Calculated properties

Task: estimate the r2SCAN result for monoclinic Cr2Nb2VTi2 in C2/m.
Answer: mean distance from Ti to its 2 nearest neighbours 2.619 Å and mean distance from V to its 2 nearest neighbours 2.581 Å